First-principles data

With DD-PBE0, we obtain for O-vacancy defect in a-In-Ga-Zn-O of metal composition In:Ga:Zn = 1:1:2 (atomic) (averaged across sites) (remark: a learned potential made the glass; not checked against measurements; some of its traps are shallow in r2SCAN, and may ionise in a larger cell) a transition level (+2/0) below Ec of 0.46 eV, a position of the +2/0 charge-state transition below the conduction band bottom, once each charge state has taken any downhill hop of 0.37 eV and a +2/0 thermodynamic charge-state transition level below the conduction band minimum, one site for both charges of 0.53 eV.

With r²SCAN, we obtain for an O atom (neighbours Ga at 1.85 Å (which has 4 O), Ga at 1.94 Å (4 O), Ga at 1.98 Å (4 O); 2.43 Å from the defect) at an O vacancy (charge +2; the missing O was bonded to 2 In and 1 Ga; nearest metals Ga at 2.0 Å, Ga at 2.4 Å, In at 2.4 Å, In at 3.0 Å and Ga at 3.0 Å) in amorphous In-Ga-Zn oxide (In:Ga:Zn = 1:3:2) (remark: not checked against measurements; a learned potential made the glass; includes a lasting rearrangement of the glass; without the cell's charged background, about 0.2 eV higher per unit of positive charge; with the core hole its sign may differ) an O 1s binding energy shift without final-state effects, relative to the O average in the defect-free film of 0.97 eV and an O 1s BE shift (initial state only, same atom, defective minus pristine) of 0.87 eV.

With RPBE//rev-vdW-DF2, we obtain for the reaction Ru(CO)* → Ru* + CO* on Ru(0001) precovered with 9.8 CO per nm² (1.02 nm² cell) (remark: only an estimate, as no saddle converged) a transition-state destabilisation relative to the clean surface, both energies referenced to the gas (positive = less stable) of 1.46 eV.

Calculations on wurtzite AlN containing 4.17 at.% dysprosium relative to total cations (σ = 0, single SQS configuration, Al46Dy2N48) with HSE yield a static dielectric tensor component ε11 = ε22 at constant strain (3 ∥ c) of 8.06 and a low-frequency dielectric constant for E ∥ c, clamped cell of 9.60.

With r²SCAN, we obtain for a H(i) center in IrO2 (iridium dioxide) (space group P42/mnm) (ground-state configuration, H adjacent to 1 O) an energy quantum of the softest of the three localised hydrogen vibrations with the host held fixed of 122 meV, an energy quantum of the second-highest of the three localised hydrogen vibrations with the host held fixed of 141 meV and a highest H vibrational frequency ħω in the rigid-lattice approximation of 390 meV.

With HSE, we obtain for a vacancy of Zr in monoclinic ZrO2 (space group P21/c) (net spin 0 μB at charge -2 and 1 μB at charge -3, in a metastable form at charge -3) (remark: one charge is never the lowest (negative U); the carrier changes its orbital on the way; one vibration describes it poorly; the host also self-traps holes; from an extrapolated curve; such barriers missed their lab check, and real ones can be far lower) a Marcus barrier height for hole trapping at the defect with charge -3 of 0.11 eV.

With rev-vdW-DF2//r2SCAN+rVV10, we obtain for SiH2I2 adsorbed on the hydroxylated anatase TiO2 (001) surface (4.7 terminal OH nm⁻²) (molecularly adsorbed at 0.78 per nm²) (remark: not checked against measurements; the real surface's reconstruction is left out; at best metastable, as a reacted form is lower in r2SCAN+rVV10) an adsorption energy (negative if bound) of -0.49 eV.

Calculations on the reaction Ru(C6H6)(chd·H)* + H2 → Ru(chd·H)(H2)* + C6H6 (with the co-reactant's H-H bond parted) on amorphous Si3N4 with 4.3 NH2 and 4.3 NH per nm², carrying the product of N-H* + Ru(C6H6)(chd) → N-Ru(C6H6)(chd·H)* (1.16 nm² cell, gas at 10 Pa) with transition-state theory on r2SCAN+rVV10 (remark: not checked against measurements; a lower path may exist; its edge-sharing tetrahedra may be unusually reactive; one patch of a glass that a learned potential made; the precursor's own reaction is doubtful; the slab has a lower form) yield an Arrhenius parameter Ea for the rate constant from the adsorbed state at 250 °C of 0.43 eV, a log10 of the first-order pre-exponential factor for reaction of the adsorbed species in s⁻¹ at 250 °C of 11.3, a log10 of the first-order rate constant for reaction of the adsorbed species, in s⁻¹, at 250 °C of 7.1, a log kb (base 10, backward reaction, s⁻¹) at 250 °C of 5.7 and a log10 of the reaction probability at 250 °C of -5.6.

Calculations on the gas-phase dissociation SnF2(OH)2 → SnF(OH)2 + F with r2SCAN-D4//ωB97X-D3(BJ) (remark: not checked against measurements) yield a BDE at 0 K of 4.61 eV.

Calculations on the gas-phase ion-pair formation e⁻ + Rh(C5Me5)(C2H4) → Rh(C2H4)⁺ + C5Me5⁻ + e⁻ with PBE0-D3(BJ)//ωB97X-D3(BJ) (remark: not checked against measurements) yield a thermochemical reaction threshold ΔE(0 K) of 9.03 eV.

With r²SCAN, we obtain for Hf5NiSn3 (space group P63/mcm) (crystal structure from r2SCAN) an a-axis ρ₀λ figure of merit in the constant-mean-free-path approximation of 26.8 ×10⁻¹⁶ Ω m², a (ρ₀λ)_c, constant mean free path of 9.67 ×10⁻¹⁶ Ω m² and a ρλ product (constant mean free path, from the direction-averaged conductivity) of 16.9 ×10⁻¹⁶ Ω m².

Calculations on one impact of a neutral 4 eV Xe atom on clean Pt(111) surface (45° off-normal incidence, aimed along a line 1.72 Å from one top-layer Pt atom and 1.99 Å from another, substrate temperature 0 K) with r2SCAN molecular dynamics (remark: not checked against measurements; one trajectory, not a mean) yield a Xe kinetic energy after reflection of 2.70 eV, a scattered Xe energy normalized to its incident energy of 67.5 %, a Xe reflection angle (from the surface normal) of 61 ° and a total scattering angle of reflected Xe with respect to the incident beam direction of 74 °.